## amorphous HfO2/Ca3Y interface
r2SCAN meta-GGA results
remark: a learned potential made the glass; this method failed a lab check: effective work function on HfO₂
Φm,eff: 3.24 eV

## CoPt on amorphous HfSiO4
r2SCAN meta-GGA results
remark: a learned potential made the glass; this method failed a lab check: effective work function on HfO₂
Φm,eff: 4.90 eV

## amorphous HfO2/Mg3Au interface
r2SCAN meta-GGA results
remark: a learned potential made the glass; this method failed a lab check: effective work function on HfO₂
Φm,eff: 3.36 eV

## Sr3Au on amorphous Al2O3
r2SCAN meta-GGA results
remark: a learned potential made the glass; this method failed a lab check: effective work function on HfO₂
Φm,eff: 3.29 eV

## amorphous SiO2/Al3Tl interface
r2SCAN meta-GGA results
remark: a learned potential made the glass
Φm,eff: 3.84 eV
separated-electrode WF: 3.87 eV
unrelaxed work of adhesion: 0.328 J/m^2

## amorphous HfSiO4/PtSi interface
r2SCAN meta-GGA results
remark: a learned potential made the glass; this method failed a lab check: effective work function on HfO₂
Φm,eff: 4.61 eV

## amorphous HfO2/TaSi3 interface
r2SCAN meta-GGA results
remark: a learned potential made the glass; this method failed a lab check: effective work function on HfO₂
Φm,eff: 3.98 eV

## amorphous HfO2/Pt3Al interface
r2SCAN meta-GGA results
remark: a learned potential made the glass; this method failed a lab check: effective work function on HfO₂
Φm,eff: 4.76 eV

## amorphous SiO2/Pt3Tc interface
r2SCAN meta-GGA results
remark: a learned potential made the glass
Φm,eff: 4.93 eV
separated-electrode WF: 5.14 eV
unrelaxed work of adhesion: 0.617 J/m^2

## amorphous ZrO2/HfNi interface
r2SCAN meta-GGA results
remark: a learned potential made the glass; this method failed a lab check: effective work function on HfO₂
Φm,eff: 3.71 eV

## Sr on amorphous SiO2
r2SCAN meta-GGA results
remark: a learned potential made the glass
Φm,eff: 2.78 eV
separated-electrode WF: 2.56 eV

## amorphous Al2O3/TiSi3 interface
r2SCAN meta-GGA results
remark: a learned potential made the glass; this method failed a lab check: effective work function on HfO₂
Φm,eff: 4.16 eV